{"compound": "TaNbCN", "space_group": "#123", "system": "+1.2% (001) biaxial strain", "method": "MACE-MPA-0 (machine-learned potential)", "energy relative to the unstrained cell [meV/atom]": 7.133, "mean in-plane stress, positive in tension [GPa]": 8.372}